compound & symmetry & method & electron band mass [m_e] \\
\hline
rhombohedral Sn$_{3}$Ge$_{3}$N$_{8}$ & #166 & PBEsol & 0.13 \\